We ran PBE+D3(BJ) on MoReSe4 [#187] and found that its density of states within about 0.2 eV of the Fermi level is 0.561 states/eV per atom.
We ran r2SCAN on CrPb [#194] (on the lattice of CrSb) and found that its density of states within about 0.2 eV of the Fermi level is 0.762 states/eV per atom, its mean Fermi velocity is 4.621 10⁵ m/s, its spin polarisation near the Fermi level is -29.35 % and its largest spin moment on one atom is 3.355 μB.
We ran rVV10 on Hf2Cd [I4/mmm] and found that its density of states within about 0.2 eV of the Fermi level is 0.677 states/eV per atom and its mean Fermi velocity is 3.450 10⁵ m/s.
When CoFe [#187] (-1.5% biaxial strain in the (0001) plane) is calculated with WC, the density of states within about 0.2 eV of the Fermi level is 1.593 states/eV per atom, the mean Fermi velocity is 2.321 10⁵ m/s, the spin polarisation near the Fermi level is -37.77 % and the largest spin moment on one atom is 2.147 μB. Measurements on unstrained CoFe (ordered CsCl type, Pm-3m) find an ordered moment of 3.05 μB (for Fe, approximate).